First-principles data

Formula  Case  Method  Remark  Result
amorphous SiO₂ surface with an OH density of 4.1 nm⁻²  reaction [C2F3O2]* + Ru(tmm)(CO)3 → [C2F3O2]Ru(tmm)(CO)2* + CO (Ru(tmm)(CO)3 = tricarbonyl(trimethylenemethane)ruthenium) at a full inhibitor layer of CF3COOH (bound by CF3COOH + OH* → C2O2F3* + H2O; 3.4 per nm²), surface cell area 1.45 nm², p = 10 Pa  transition-state theory on r2SCAN+rVV10  not checked against measurements; one patch of a glass that a learned potential made; the slab has a lower form; with estimated vibrations  Arrhenius activation energy for desorption of the gaseous product at 250 °C 0.31 eV; log10 of the prefactor of desorption of the gaseous product in s⁻¹ at 250 °C 15.1; log10 of the first-order rate constant for desorption of the gaseous product in s⁻¹ at 250 °C 12.1
amorphous TiO2 with 4.1 OH per nm²  reaction OH* + Hacac → acac* + H2O (Hacac = acetylacetone (enol)), 1.46 nm² cell, gas at 10 Pa  transition-state theory on rev-vdW-DF2//r2SCAN+rVV10  not checked against measurements; one patch of a glass that a learned potential made; with estimated vibrations  Arrhenius activation energy for desorption of the gaseous product at 250 °C 0.97 eV; log10 of the first-order rate constant for desorption of the gaseous product in s⁻¹ at 250 °C 6.9
(0001) surface of β-Si₃N₄ with 6.0 OH and 6.0 NH groups per square nanometre  reaction Ru(dmbd)(CO)3 → Ru(dmbd)(CO)2* + CO (Ru(dmbd)(CO)3 = tricarbonyl(2,3-dimethylbutadiene)ruthenium), surface cell area 1.50 nm², p = 10 Pa  transition-state theory on optB88-vdW//r2SCAN+rVV10  not checked against measurements; the slab has a lower form; with estimated vibrations  Arrhenius activation energy for desorption of the gaseous product at 250 °C 0.15 eV; log10 of the first-order rate constant for desorption of the gaseous product in s⁻¹ at 250 °C 11.7
amorphous Al₂O₃ surface with an OH density of 7.2 nm⁻²  reaction O-H* + CoCp2 → O-Co(C5H5)* + CpH (CoCp2 = bis(cyclopentadienyl)cobalt), surface cell area 1.11 nm², p = 10 Pa  transition-state theory on optB88-vdW//r2SCAN+rVV10  not checked against measurements; its electronic state is in doubt; one patch of a glass that a learned potential made; the slab has a lower form  Arrhenius activation energy for desorption of the gaseous product at 250 °C 1.19 eV; log10 of the first-order rate constant for desorption of the gaseous product in s⁻¹ at 250 °C 7.5
Si(100)-(2×1):H with one H per dimer atom  reaction Si-H* + HfI4 → Si-I* + HfHI3, surface cell area 1.18 nm², p = 10 Pa  transition-state theory on ωB97M-V//r2SCAN+rVV10  not checked against measurements  Arrhenius activation energy for desorption of the gaseous product at 250 °C 0.88 eV; log10 of the first-order rate constant for desorption of the gaseous product in s⁻¹ at 250 °C 9.8
clean TiN(100)  reaction C4H9S* + H2 → BuSH + H* at a full inhibitor layer of butanethiol (bound by BuSH → C4H9S* + ½ H2; 5.6 per nm²), surface cell area 1.78 nm², p = 10 Pa  transition-state theory on r2SCAN+rVV10  this method missed its lab check on layers' densities and losses; with estimated vibrations  Arrhenius activation energy for desorption of the gaseous product at 250 °C 0.81 eV; log10 of the prefactor of desorption of the gaseous product in s⁻¹ at 250 °C 18.9; log10 of the first-order rate constant for desorption of the gaseous product in s⁻¹ at 250 °C 11.1
amorphous HfO2 with 6.7 OH per nm²  reaction O-H* + HfCl4 → O-HfCl3* + HCl at a full inhibitor layer of butanethiol (bound by BuSH + OH* → C4H9S* + H2O; 3.3 per nm²), less one molecule per cell,, 1.19 nm² cell, gas at 10 Pa  transition-state theory on optB88-vdW//r2SCAN+rVV10  not checked against measurements; one patch of a glass that a learned potential made; the separated products may be too high; with estimated vibrations  Arrhenius activation energy for desorption of the gaseous product at 250 °C 0.39 eV; log10 of the first-order rate constant for desorption of the gaseous product in s⁻¹ at 250 °C 10.5
clean Ru(0001)  reaction [C5H5N]* + Ru(dmbd)(CO)3 → [C5H5N]Ru(dmbd)(CO)2* + CO (Ru(dmbd)(CO)3 = tricarbonyl(2,3-dimethylbutadiene)ruthenium) at a full inhibitor layer of pyridine (bound by pyridine → pyridine*; 2.5 per nm²), surface cell area 1.57 nm², p = 10 Pa  transition-state theory on optB88-vdW//r2SCAN+rVV10  not checked against measurements; with estimated vibrations  Arrhenius activation energy for desorption of the gaseous product at 250 °C 0.26 eV; log10 of the first-order rate constant for desorption of the gaseous product in s⁻¹ at 250 °C 12.6